DFT results

Q: What does r2SCAN+SOC give for valence-band holes in P-gold(I) bromide?
A: The Seebeck coefficient S at T = 600 K and doping concentration 1e+18 cm⁻³ is 699 μV/K, the Seebeck coefficient S at T = 600 K and doping concentration 1e+19 cm⁻³ is 501 μV/K, the Seebeck coefficient S at T = 600 K and doping concentration 1e+20 cm⁻³ is 304 μV/K and the Seebeck coefficient S at T = 600 K and doping concentration 1e+21 cm⁻³ is 116 μV/K.

Task: estimate the r2SCAN+rVV10 result for SrCa3Te4 (Cmmm) (at 300 K).
Answer: lattice contribution to the thermal conductivity parallel to a 7.5 W m⁻¹ K⁻¹, κ<sub>L</sub>,b 6.9 W m⁻¹ K⁻¹ and lattice thermal conductivity κ<sub>l</sub> in the c direction 8.1 W m⁻¹ K⁻¹

Task: estimate the DFT-r2SCAN result for Li<sub>2</sub>SrNb<sub>2</sub>O<sub>7</sub> (I4/mmm).
Answer: Nb–O nearest-neighbor distance 1.87 Å, Li–O nearest-neighbor distance 2.05 Å and Sr–O nearest-neighbor distance 2.75 Å

Task: estimate the HSE06+SOC result for electrons in Sb4Te3Se3 (Cm).
Answer: max. power factor/τ (Seebeck magnitude ≥ 100 μV/K, T = 300 K) 0.97 ×10¹⁰ W/(m K² s) and max. power factor/τ (Seebeck magnitude ≥ 100 μV/K, T = 600 K) 7.7 ×10¹⁰ W/(m K² s)

Task: estimate the HSE06+SOC result for electrons in Ba2Ca2Sb2S (I4/mmm).
Answer: Seebeck coefficient S at T = 300 K and doping concentration 1e+18 cm⁻³ -348 μV/K, Seebeck coefficient S at T = 300 K and doping concentration 1e+19 cm⁻³ -165 μV/K and Seebeck coefficient S at T = 300 K and doping concentration 1e+20 cm⁻³ -52 μV/K

Task: estimate the HSE06+SOC result for n-type conduction in 3R-Lu<sub>2</sub>CCl<sub>2</sub>.
Answer: Seebeck coefficient S at T = 900 K and doping concentration 1e+18 cm⁻³ -699 μV/K, Seebeck coefficient S at T = 900 K and doping concentration 1e+19 cm⁻³ -501 μV/K, Seebeck coefficient S at T = 900 K and doping concentration 1e+20 cm⁻³ -303 μV/K and Seebeck coefficient S at T = 900 K and doping concentration 1e+21 cm⁻³ -110 μV/K

Q: What does r2SCAN+U give for MgNiW<sub>2</sub>O<sub>8</sub> (P1) (at 300 K)?
A: The intragrain lattice thermal conductivity along a for a grain size of 100 nm is 4.1 W m⁻¹ K⁻¹, the lattice thermal conductivity κ<sub>L</sub> of an individual 100 nm crystallite along the b axis is 3.6 W m⁻¹ K⁻¹ and the κ<sub>L</sub> along c in a single 100 nm grain is 2.8 W m⁻¹ K⁻¹.

Q: What does DFT-r2SCAN give for monoclinic potassium chlorate?
A: The K rms displacement from equilibrium along a, ⟨u_a²⟩^(1/2), at 298 K is 0.146 Å, the rms displacement u<sub>rms</sub> of K along [010] at T = 298 K is 0.159 Å, the rms displacement of K along c at 298 K is 0.169 Å, the Cl rms displacement from equilibrium along a, ⟨u_a²⟩^(1/2), at 298 K is 0.142 Å, the rms displacement u<sub>rms</sub> of Cl along [010] at T = 298 K is 0.157 Å and the rms displacement of Cl along c at 298 K is 0.146 Å.

Q: What does r2SCAN+U give for LiMnBO3 (P-6)?
A: The formation energy relative to the convex hull is 0.0 meV atom⁻¹ and the ρ<sub>calc</sub> is 3.32 g/cm3.

Q: What does DFT-r2SCAN give for the Cr(2p) photoemission peak of Ca<sub>2</sub>CrNbO<sub>6</sub> (P2<sub>1</sub>/c) (reference: chromium, in space group 229)?
A: The VBM-referenced binding energy (BE) is 575.15 eV, the XPS binding energy shift is 0.89 eV, the initial-state core-level shift is -1.21 eV and the screening contribution to the core-level shift is 2.10 eV.

Task: estimate the HSE06+SOC result for Pd<sub>3</sub>Bi<sub>2</sub>S<sub>2</sub> (C2/m).
Answer: 300 K intrinsic carrier concentration 1.4e+21 cm^-3, 600 K intrinsic carrier concentration 1.4e+21 cm^-3 and 900 K intrinsic carrier concentration 1.5e+21 cm^-3

Task: estimate the DFT-r2SCAN result for MgTeO<sub>4</sub> (Cmmm) (at 300 K).
Answer: third- to second-order force ratio F<sub>3</sub>/F<sub>2</sub> in percent at classical thermal displacements 12, Γ<sub>4ph</sub> as a percentage of Γ<sub>total</sub> for heat-carrying phonons 5 and tunnelling contribution as a percentage of thermal conductivity 1